rev-vdW-DF2 gives AlH(CH3)Cl adsorbed on Al/Ru-terminated RuAl(110) a d_min(Al–Ru), adsorbate Al to surface Ru of 2.46 Å, a shortest adsorbate-surface Al-Al bond length of 2.78 Å, a d_min(Cl–Ru), adsorbate Cl to surface Ru of 2.57 Å, a d_min(H–Ru), adsorbate H to surface Ru of 1.69 Å, an Al-C bond length of the adsorbed species of 1.96 Å and a C-H bond length of the adsorbed species of 1.10 Å.